First-principles data

InGaZnO<sub>4</sub> (space group #160) (+1.5% uniaxial strain along [1-100]) was studied in r2SCAN, where its mean atomic volume equals 11.7 Å³/atom.